DFT results

PbBPO5 (P3121) (+2.4% biaxial strain in the (10-10) plane) was studied in mBEEF, where its calculated smallest direct gap equals 4.982 eV. Within evGW0@r2SCAN, Li7 O6 Ta1 (#146) (-0.5% biaxial strain parallel to (101̄0)) is found to have a calculated smallest direct gap of 7.638 eV. Ba1 Pb2 Se1 Te2 (#71) was studied in RS-DDH, where its calculated smallest direct gap equals 1.745 eV. Rb1 Sc5 Te8 (#12) (ε_[100] = +1%, uniaxial) was studied in r2SCAN meta-GGA, where its calculated smallest direct gap equals 0.851 eV. Within HSE06 hybrid DFT, Hf1 O16 Ti7 (#1) is found to have a calculated smallest direct gap of 3.936 eV. rocksaline MgWN₂ (+2% biaxial strain parallel to (0001)) was studied in MN12-SX, where its calculated smallest direct gap equals 2.446 eV. Within HSE12, Ba2 Mo1 O6 Zn1 (#225) is found to have a calculated smallest direct gap of 4.204 eV. Bi1 I6 Mg1 Tl1 (#149) was studied in HSE06 hybrid DFT, where its calculated smallest direct gap equals 3.414 eV and its m_h* (harmonic average over directions) equals 2.848 mₑ. Within HSE06+D3, Br2 H2 Si1 (#15) is found to have a calculated smallest direct gap of 6.239 eV and a m_h* (harmonic average over directions) of 3.351 mₑ. As measured, AgGaSe2 (chalcopyrite, I-42d) at ambient pressure has a band gap of 1.8 eV (298 K). chalcopyrite silver gallium diselenide (at 1 gigapascals) was studied in revPBE0, where its calculated smallest direct gap equals 2.169 eV. Within HSEsol, corundum-type Mg₄Ta₂O₉ (+2% biaxial strain parallel to (112̄0)) is found to have a calculated smallest direct gap of 5.840 eV. C1 Ge10 Si1 Sn4 (#1) (-2.25% biaxial strain parallel to (001)) was studied in HSE06 hybrid DFT, where its calculated smallest direct gap equals 0.174 eV. Ca1 Ge2 O7 Ti1 (#5) (+0.5% biaxial strain parallel to (001)) was studied in HSE06 hybrid DFT, where its calculated smallest direct gap equals 4.997 eV, its E_strain equals 0.354 meV/atom and its mean biaxial stress (tension positive) equals 0.975 GPa. Within r2SCAN meta-GGA, CdGaSiN3 (Cc) (on the lattice of ZnGaSiN3) is found to have a calculated smallest direct gap of 3.290 eV. Within r2SCAN+D4, Au2 Cd1 Se4 Si1 (#31) is found to have a calculated smallest direct gap of 1.512 eV. Within HSE06 hybrid DFT, Ca2 Cd1 Te3 (#71) is found to have a calculated smallest direct gap of 2.018 eV and a m_h* (harmonic average over directions) of 0.341 mₑ.